Computed values

Calculations on the As-F pair (As on Si's site and F off-centre on a vacant Si site) in NiSi [Pnma] (MnP-type lattice, 96-site simulation cell, pair at r = 3.00 Å, nominal site separation 2.65 Å, coordination shells share no host atoms, 3 Ni around F) with r2SCAN meta-GGA yield a shortest F-Ni distance of 2.01 Å and a displacement of F off the lattice site of 0.62 Å.